Crystal; Space group; Theory; Theoretical max. energy gap near E_F [eV]; Theoretical energy of the lowest unoccupied state relative to the highest occupied state [eV]
LiPbBr3; P21/m; DD-r²SCANH; 5.114; 5.114